Computed values

La3AlN (space group R-3m), As_N, 1/7 substitution; MACE-MPA-0 (machine-learned potential); substitution energy E_sub: 2.22 eV
T′-phase La2CuO4, K_La, 1/10 substitution; r2SCAN meta-GGA; substitution energy E_sub: 9.28 eV
La2Cu2O5 (space group Pbam), Hf substituting for Cu, 1 in 8; r2SCAN+SOC (remark: doubtful: it includes the strain energy of another functional's geometry); substitution energy E_sub: -6.49 eV
In3Ga4P3As4 (space group R3m), Cd_In (next to 4 As), 1/9 substitution; HSE06 hybrid DFT (remark: doubtful: it includes the strain energy of another functional's geometry); substitution energy E_sub: 0.92 eV
Sr3Ga3Ge2TaO14 (space group P321), Fe_Ge, 1/4 substitution; AM05 (remark: doubtful: it includes the strain energy of another functional's geometry); substitution energy E_sub: 2.16 eV
Ba4Zn3Ge (space group Pmm2), Sn substituting for Ge, 1 in 4; DFT-LDA (remark: doubtful: it includes the strain energy of another functional's geometry); substitution energy E_sub: -0.03 eV
Ga6AlAs4Sb3 (space group P1), Sn_As (site 2 of 4), 1/8 substitution; DFT-LDA (remark: doubtful: it includes the strain energy of another functional's geometry); substitution energy E_sub: 1.12 eV
rock-salt PbSe (space group Fm-3m), N substituting for Se, 1 in 16; HSE06 hybrid DFT (remark: doubtful: it includes the strain energy of another functional's geometry); substitution energy E_sub: 4.42 eV
TiSi2 (space group P3_212), Ta_Ti, 1/9 substitution; DFT-LDA (remark: doubtful: it includes the strain energy of another functional's geometry); substitution energy E_sub: 0.10 eV
Nb5Ir7 (space group Pmm2), Cu substituting for Ir (site 5 of 5), 1 in 14; HSE06 hybrid DFT; substitution energy E_sub: 1.17 eV
V2MoSe6 (space group P-1), Ta substituting for Mo, 1 in 4; HSE06+D3(BJ); substitution energy E_sub: -0.74 eV
Ti2ZnSn (space group I4/mmm), Ta_Ti, 1/18 substitution; TM (remark: doubtful: it includes the strain energy of another functional's geometry); substitution energy E_sub: 0.68 eV
Ag3In4Sn (space group P3m1), Ga_In (next to 3 Ag and 9 In), 1/16 substitution; MACE-MPA-0 (machine-learned potential); substitution energy E_sub: 0.02 eV
Hf3Sn2S2Se8 (space group P-3m1), Sb_Sn, 1/6 substitution; DFT (PBEsol) (remark: doubtful: it includes the strain energy of another functional's geometry); substitution energy E_sub: 0.75 eV
SrSnO3 (space group Cmcm), Bi_Sn, 1/6 substitution; HSE06 hybrid DFT (remark: doubtful: it includes the strain energy of another functional's geometry); substitution energy E_sub: 3.09 eV
TiMo2S6 (space group Cm), Bi_Mo (site 2 of 2), 1/6 substitution; DFT-LDA (remark: doubtful: it includes the strain energy of another functional's geometry); substitution energy E_sub: 4.82 eV
SiGe (space group Pmmn), Al_Si, 1/16 substitution; r2SCAN+SOC (remark: doubtful: it includes the strain energy of another functional's geometry); substitution energy E_sub: 0.50 eV
Mg2RhNiSb2 (space group C2/c), Bi_Sb, 1/8 substitution; OFR2 (remark: doubtful: it includes the strain energy of another functional's geometry); substitution energy E_sub: 0.62 eV
braggite (PdPt3S4), P_S, 1/16 substitution; DFT (PBEsol); substitution energy E_sub: 0.51 eV
LaCrS3 (space group Pnma), Sb_S (next to 2 Cr), 1/24 substitution; PET-OMat-S (machine-learned potential); substitution energy E_sub: 2.70 eV
BaCa2Mg9 (space group C2/m), Sn_Mg (site 2 of 3), 1/27 substitution; optPBE-vdW (remark: doubtful: it includes the strain energy of another functional's geometry); substitution energy E_sub: -0.80 eV
Pd5Al3 (space group Pbam), Sn substituting for Al (8-fold site), 1 in 12; DFT (PBEsol); substitution energy E_sub: 1.37 eV
Ag3Cu2 (space group R-3m), Fe_Cu (next to 3 Ag and 9 Cu), 1/16 substitution; MACE-MPA-0 (machine-learned potential); substitution energy E_sub: 0.82 eV
HgZn3Te4 (space group P1), Sb_Te (site 4 of 4), 1/16 substitution; OFR2 (remark: doubtful: it includes the strain energy of another functional's geometry); substitution energy E_sub: 1.32 eV
rocksaline MgMoN2, vanadium replacing Mg, 1/8 substitution; GAM; substitution energy E_sub: 1.60 eV
Sc4BiSe2 (space group P2_1/m), Sn_Bi, 1/4 substitution; r2SCAN meta-GGA; substitution energy E_sub: -0.07 eV
TiCu2Al (space group Fm-3m), W_Cu, 1/16 substitution; HSE06 hybrid DFT; substitution energy E_sub: 0.92 eV
LaB3O6 (space group C2/c), As_O (site 1 of 3), 1/36 substitution; r2SCAN meta-GGA; substitution energy E_sub: 7.91 eV
orthorhombic PtSi (space group Pnma), Sn_Pt, 1/16 substitution; r2SCAN+SOC (remark: doubtful: it includes the strain energy of another functional's geometry); substitution energy E_sub: 4.25 eV
Pt2S3 (space group C2/m), P_S (site 3 of 3), 1/18 substitution; HSE06+D3(BJ) (remark: doubtful); substitution energy E_sub: 0.23 eV
Zr2V3Cr (space group R-3m), Nb_V, 1/12 substitution; mBEEF (remark: doubtful: it includes the strain energy of another functional's geometry); substitution energy E_sub: 0.13 eV
pseudobrookite-type Al2TiO5, As_Al, 1/12 substitution; BEEF-vdW (remark: doubtful: it includes the strain energy of another functional's geometry); substitution energy E_sub: 6.26 eV